Computed values

With HSE06+BSE, we obtain for CaIrO3-type Al₂O₃ (at 6 GPa) a n_BSE(589 nm) of 1.842. As measured, Al2O3 (phase not stated) at ambient pressure has a refractive index of 1.8 (at 589 nm).
With HSE06+BSE, we obtain for YbI₂ in Pnnm, no. 58 a n_BSE(589 nm) of 2.212.
With HSE06+BSE, we obtain for cubic CaSiO3 perovskite in Pm-3m (-1.5% biaxial strain in the (001) plane) a n_BSE(589 nm) of 1.943. As measured, unstrained CaSiO3 (pseudowollastonite) has a refractive index of 1.615 (at 589 nm, anisotropic crystal).
With HSE06+BSE, we obtain for orthorhombic ZnSiN2 in Pna21 (+4.5% shear strain between [001] and [100]) a n_BSE(589 nm) of 2.301. As measured, ZnSiN2 (Pna21) has a refractive index of 2.205 (film, at 676.4 nm, along c, TE max guided mode, assumed to be n_z).
Calculations on wurtzite MgTe in P6₃mc, no. 186 with HSE06+BSE yield a n_BSE(589 nm) of 2.734.
Calculations on SnZrO₃ in Amm2, no. 38 (+0.5% (010) biaxial strain) with HSE06+BSE yield a n_BSE(589 nm) of 2.603.
With HSE06+BSE, we obtain for CdSiN2 in I-42d (-1.2% biaxial strain in the (001) plane) a n_BSE(589 nm) of 2.371.
Calculations on orthorhombic CaZrO₃ with G0W0+BSE yield a n_BSE(589 nm) of 2.084. In experiments on it, the refractive index is 2.06 (orthorhombic perovskite, at 589 nm, greatest principal value).
With HSE06+BSE, we obtain for cubic ScPb₂TaO₆ a n_BSE(589 nm) of 2.661. Experimentally, ScPb2TaO6 (perovskite) has a refractive index of 2.443 (single crystal, at 700 nm, prism critical angle).
With HSE06+BSE, we obtain for BiGaO₃ in P4mm, no. 99 a n_BSE(589 nm) of 2.514.
With HSE06+BSE, we obtain for Sr₂GeO₄ in Ama2, no. 40 a n_BSE(589 nm) of 1.901.
Calculations on rhombohedral perovskite LaAlO₃ with HSE06+BSE yield a n_BSE(589 nm) of 2.071. In the lab, it shows a refractive index of 2 (single crystal, at 611 nm).